When a Zn atom (bonded to 4 O; 2.82 Å from the defect) at interstitial H (charge -1; as a hydroxyl; nearest metals Zn at 2.5 Å, Ga at 2.7 Å, Ga at 2.8 Å, Zn at 2.8 Å and In at 2.9 Å) in non-crystalline InGaZnO4 formed by cooling at 3 kelvin per picosecond is calculated with LAK on r²SCAN geometries (remark: such values missed their lab check; a learned potential made the glass; metals trap two of the electrons, and in HSE06 such forms are almost never as stable as charge +1), the QCC C_Q for Zn-67 is -30.2 MHz.